DFT results

Ce2AsCl2I (#99), +2% uniaxial strain along [001] by DFT-PBEsol -> mean transverse strain -0.544 %
Al4Ni3Ru2W (#99) by DFT-r2SCAN -> reflectance at 589 nm 47.65 %, refractive index at 589 nm 2.996, extinction coefficient at 589 nm 2.631, refractive index at 193 nm 1.787, extinction coefficient at 193 nm 2.171